{"formula": "tetragonal Ga4Si", "sg": "I4/m", "xc": "r²SCAN", "out-of-plane (c-axis) ρλ product [10⁻¹⁶ Ω m²]": 6.142}
{"formula": "tetragonal AgCu2Al", "sg": "I-4m2", "xc": "OFR2", "calculated E_gap [eV]": 0.00}
{"formula": "MnIr", "sg": "Pmma", "xc": "r²SCAN+SOC", "remark": "not the ground state; doubtful", "calculated E_gap [eV]": 0.00}
{"formula": "rhombohedral strontium carbonate", "sg": "R3m", "case": "+2% [1-100] uniaxial strain", "xc": "BEEF-vdW", "lowest zone-center optical phonon frequency (negative if imaginary) [cm-1]": 54.97}